the HgZnS2 (010) surface [Pmc21] (6.9 Å film) was studied in vdW-DF-C09, where its ionization potential (IP) equals 5.7 eV.
Within HSE06, the SrMg2PtGe (100) surface [I4mm] (6.6 Å film) is found to have a density of states within about 0.2 eV of the Fermi energy of 0.409 states/eV per atom.
Pt4BiSb3As4 [R3] was studied in PBEsol, where its formation energy equals -0.5 eV atom⁻¹.
Sr substituting for Mg (3-fold site) in Mg3BN3 [P63/mmc] (1 in 24) was studied in r2SCAN, where its unit cell dimension a equals 3.594 Å, its c-axis lattice parameter equals 15.97 Å, its average distance from the dopant site to its 3 nearest neighbors equals 2.299 Å and its volume change per atom equals 3.174 %.
Within HISS, CsAgTeCl6 [P312] is found to have a calculated electronic band gap of 4.1 eV.
Within r2SCAN, Ca3MgNb2N6 [P1] is found to have an average volume per atom of 15 Å3/atom.
In2Al3GaP4As2 [C2] was studied in r2SCAN+SOC (remark: doubtful), where its effective mass of electrons equals 0.32 mₑ.
Within HSE06, a neutral N self-interstitial (N_i) in Ti4SnN2O [P-6m2] (32-atom cell, from the pure elements) (remark: doubtful: it includes the strain energy of another functional's geometry) is found to have an energy of formation of 1.2 eV.
the Ru5Rh (100) surface [C2/m] (4.7 Å film) was studied in LDA (remark: doubtful: it includes the strain energy of another functional's geometry), where its specific surface energy equals 3.6 J/m².
As substituting for P (next to 6 Cr and 3 Nb) in NbCrP [P31m] (1 in 9) was studied in r2SCAN, where its unit cell dimension a equals 6.432 Å, its c-axis lattice parameter equals 3.373 Å, its average distance from the dopant site to its 9 nearest neighbors equals 2.510 Å and its volume change per atom equals 1.199 %.
Within HSE06, CdZn4Te5 [I-4] is found to have a formation energy of -0.6 eV atom⁻¹.
A neutral vacancy on the Sb sublattice (V_Sb) (site 4 of 8) in In7AlSb8 [P1] (32-atom cell, from the pure elements) was studied in optB86b-vdW (remark: doubtful: it includes the strain energy of another functional's geometry), where its energy of formation equals 2.3 eV.
Within HISS, the BaAgBiTe3 (010) surface [P21/m] (6.8 Å film) is found to have an ionization potential (IP) of 5.0 eV.
Within PET-MAD-S 1.6 (machine-learned potential), In3Ga2P5 [Imm2] is found to have a Debye temperature from elastic constants of 334.7 K.
A neutral vacancy on the Mo sublattice (V_Mo) (next to 2 S) in WMo3S4Te4 [Pmm2] (24-atom cell, from the pure elements) was studied in HSE06 (remark: doubtful: it includes the strain energy of another functional's geometry), where its energy of formation equals 4.7 eV.
the V3Ir (110) surface [Fm-3m] (10.5 Å film) was studied in HSE06, where its density of states within about 0.2 eV of the Fermi energy equals 0.643 states/eV per atom.